Simulation summary

GaCu$_{2}$SrS$_{4}$ [I$\bar{4}$2m]; r2SCAN meta-GGA; ⟨V$_{Bader}$⟩(Sr): 17.8 Å^3; ⟨V$_{Bader}$⟩(Cu): 14.6 Å^3; ⟨V$_{Bader}$⟩(Ga): 11.6 Å^3; ⟨V$_{Bader}$⟩(S): 24.9 Å^3
TcAgCl$_{4}$ [P$\bar{1}$]; r²SCAN+rVV10; calculated band gap: 1.5 eV
InRhHfMg [P4mm]; r2SCAN meta-GGA; volume: 19 A^3/atom
W$_{3}$V$_{3}$Ge$_{2}$ [R32]; r2SCAN meta-GGA; principal EFG component V$_{zz}$ at the Ge site: 0.52 ×10²¹ V/m²; germanium electric field gradient (EFG) asymmetry parameter: 0.00; Ge quadrupolar coupling constant C$_{Q}$ (absolute value): 2.47 MHz; highest-frequency Ge NQR line: 0.411 MHz
InHgCuTe$_{3}$ [Cm]; r²SCAN+rVV10; heat of formation: -0.3 eV per atom
Pd$_{3}$La$_{2}$Sb [P6$_{3}$/mmc]; r2SCAN meta-GGA; unscreened Drude plasma energy: 2.12 eV; unscreened plasma energy (minimum over polarisation directions): 0.50 eV; energy of the lowest-lying plasmon: 10.77 eV; fraction of incident sunlight absorbed by an opaque specimen: 49 %; daylight transmission at 10 nm thickness: 19 %; width of the photon-energy range with hyperbolic dispersion: 0.10 eV
In$_{4}$Pd$_{3}$Ir [P4/mmm], 193Ir Mössbauer spectrum; r2SCAN meta-GGA; Ir isomer shift relative to Ir metal: -1.39 mm/s
CoPd2 [I4/mmm]; r2SCAN meta-GGA; average partial charge on cobalt by Bader partitioning: 0.49 e; average partial charge on palladium by Bader partitioning: -0.24 e